Calculated properties

Q: What does r2SCAN give for a BaMgCu2(10-10) slab [P63/mmc] (7.8-Å-thick slab)?
A: The average nearest-neighbor distance is 2.657 Å, the slab thickness between the outermost nuclei is 6.546 Å and the shortest interatomic contact is 2.454 Å.

Q: What does r2SCAN give for a Ge2C(1 1 0) slab [I41/amd] (7.4-Å-thick slab)?
A: The average nearest-neighbor distance is 1.935 Å, the slab thickness between the outermost nuclei is 6.188 Å and the shortest interatomic contact is 1.837 Å.

Q: What does r2SCAN give for the (010) surface of Ba2HgAsSb [P21/m] (4.7 Å film)?
A: The average nearest-neighbor distance is 2.772 Å, the slab thickness between the outermost nuclei is 2.688 Å and the shortest interatomic contact is 2.476 Å.

Q: What does PBEsol give for a slab model of the (10-10) surface of Ti3Pd3Ge2Si (approximately 11 Å thick, indexed in the ordered unit cell, with Ta on the outermost Ge sites)?
A: The average nearest-neighbor distance is 2.528 Å, the height difference Δz between the highest and lowest atoms is 9.997 Å and the nearest-neighbour separation between a substitutional atom and the host film is 2.528 Å.

Task: estimate the HSE06 result for the (100) surface of Cd2Zn3S4Se [Imm2] (3.9 Å film).
Answer: average nearest-neighbor distance 2.314 Å, slab thickness between the outermost nuclei 3.406 Å and shortest interatomic contact 2.252 Å

Task: estimate the PBEsol result for a slab model of the (100) surface of GdVO4 (ca. 7 Å thick, outermost oxygen exchanged for sulfur).
Answer: average nearest-neighbor distance 1.877 Å, height difference Δz between the highest and lowest atoms 7.233 Å and nearest-neighbour separation between a substitutional atom and the host film 2.097 Å

Task: estimate the r2SCAN result for a La3Cu2Zn(1 1 0) slab [P4/mmm] (7.7-Å-thick slab).
Answer: average nearest-neighbor distance 3.054 Å, slab thickness between the outermost nuclei 5.168 Å and shortest interatomic contact 2.914 Å

Task: estimate the PBEsol result for a (100) film of MgZn3O4 (about 11 Å thick, with Cd for the outermost Zn).
Answer: average nearest-neighbor distance 2.092 Å, height difference Δz between the highest and lowest atoms 9.272 Å and nearest-neighbour separation between a substitutional atom and the host film 2.130 Å

Task: estimate the PBEsol result for a KCN(0 1 0) slab [Cc] (4.4-Å-thick slab).
Answer: average nearest-neighbor distance 1.676 Å, slab thickness between the outermost nuclei 2.351 Å and shortest interatomic contact 1.174 Å

Q: What does HSE06 give for a TiSiC2(1 1 0) slab [Pmc21] (11.4-Å-thick slab)?
A: The average nearest-neighbor distance is 1.870 Å, the slab thickness between the outermost nuclei is 9.547 Å and the shortest interatomic contact is 1.745 Å.

Task: estimate the r2SCAN result for the (010) surface of Au5Cu [Amm2] (5.7 Å film).
Answer: average nearest-neighbor distance 2.622 Å, slab thickness between the outermost nuclei 6.378 Å and shortest interatomic contact 2.481 Å

Task: estimate the r2SCAN result for a Ti2TaNbC3(11-20) slab [R3m] (6.2-Å-thick slab).
Answer: average nearest-neighbor distance 2.052 Å, slab thickness between the outermost nuclei 4.740 Å and shortest interatomic contact 2.002 Å